First-principles data

Q: What does r²SCAN+rVV10 give for ScAuBaTe3 (Pnma)?
A: The absolute value of the nuclear quadrupole coupling constant of gold is 36.5 MHz and the highest NQR transition frequency for Au is 19.7 MHz.

Task: estimate the r2SCAN meta-GGA result for Os3U (Pm-3m).
Answer: electric field gradient (EFG) Vzz at osmium nuclei -12.5 ×10²¹ V/m², asymmetry parameter of the electric field gradient at Os 0.00, absolute value of the nuclear quadrupole coupling constant of osmium 260 MHz and highest NQR transition frequency for Os 130 MHz

Task: estimate the r²SCAN with HSE06 band edges result for K at the Ba position in Ga2Ba4O7 (P21/c) (4e position (0.25, 0.55, 0.79), grown under conditions most conducive to this defect).
Answer: charge-state 0 formation energy (EF at the VB maximum) 1.15 eV

Q: What does r2SCAN meta-GGA give for GaInBa3 (C2/m)?
A: The electric field gradient (EFG) Vzz at indium nuclei is -13.2 ×10²¹ V/m², the asymmetry parameter of the electric field gradient at In is 0.43, the absolute value of the nuclear quadrupole coupling constant of indium is 246 MHz, the highest NQR transition frequency for In is 40.4 MHz, the electric field gradient (EFG) Vzz at gallium nuclei is -1.02 ×10²¹ V/m² and the asymmetry parameter of the electric field gradient at Ga is 0.74.